DFT results

| Compound | Symmetry | System | Theory | Result |
|---|---|---|---|---|
| Zr₂Co₂Li | Immm | uniaxial strain ∥ [010]: -3% | DFT-r2SCAN | longest Zr–neighbour distance in the first coordination sphere 3.108 angstrom; mean transverse normal strain 1.086 % |
| Sc₂Zr₃Co₂ | C2/m | under 1.5 GPa pressure | DFT-r2SCAN | longest Zr–neighbour distance in the first coordination sphere 2.764 angstrom; volume change -1.524 % |
| ZrTa3C4 | C2/m | +1.6% uniaxial strain along [100] | DFT-r2SCAN | longest Zr–neighbour distance in the first coordination sphere 2.318 angstrom; mean transverse normal strain -0.385 % |
| ZrTi2MoZn2 | Cmmm | +1.5% uniaxial strain along [001] | DFT-r2SCAN | longest Zr–neighbour distance in the first coordination sphere 3.347 angstrom; mean transverse normal strain -0.622 % |